According to HSE06 on r2SCAN+rVV10 geometries, a free-standing HfO2 slab (parent phase: polar orthorhombic Pca21, orientation: (011), cation layers: 8) (polar axis c, at +1.5% biaxial strain, with 1 × (OH⁻ added on the positive face and H⁺ added on the negative face) per 38 Å² cell) (remark: not checked against measurements; the bare film is only metastable) has a H2O uptake energy of the bare film, normalised to the number of charge pairs placed on its faces (negative if favourable) of -2.435 eV.